First-principles data

## monoclinic Ga$_{2}$O$_{3}$, substitutional strontium impurity at the gallium site, on the Ga site with 6 O neighbours at a mean 2.00 Å, net spin 1 μB at charge 0 and 0 μB at charge -1
DD-r2SCAN results
remark: the same atoms are lower as another defect; the host also self-traps holes; from an extrapolated curve; such barriers missed their lab check, and real ones can be far lower
E$_{b}$,p (classical, CC diagram, q = -1 before capture): 0.06 eV

## interstitial H near the a-HfO$_{2}$/a-SiO$_{2}$ interface, 4.0 Å into the amorphous HfO2 from interface 1, bonded to 1 O at charge +2, bonded to 3 Hf at charge -1, Fermi level at the VBM of amorphous HfO2, against H2 molecules
HISS results
remark: one site in one model; its depth differs with its charge; not checked against measurements
formation energy for a defect charge of -1: 5.44 eV